Computed values

- adsorbed 1,3-C6H8 (cyclohexadiene) on Mo(110), chd: 1,3-cyclohexadiene: rev-vdW-DF2 nearest surface Mo distance from adsorbate C 2.18 Å, nearest surface Mo distance from adsorbate H 2.11 Å, length of the longest C-C bond within the adsorbed species 1.54 Å, adsorbate C–H bond length 1.15 Å